DFT results

Calculations on CeCu2Al3 (P6/mmm) with DFT (LDA) yield a density of electronic states g(E) within roughly 0.2 eV on either side of the Fermi level of 1.195 states/eV per atom, a spin polarisation near the Fermi level of 38.49 % and a max. atomic spin moment m$_{s}$ of 0.336 μB. Calculations on As$_{2}$Cu$_{2}$U (P$\bar{3}$m1) with LDA+U yield a density of electronic states g(E) within roughly 0.2 eV on either side of the Fermi level of 1.188 states/eV per atom, a spin polarisation near the Fermi level of 99.28 % and a max. atomic spin moment m$_{s}$ of 1.942 μB.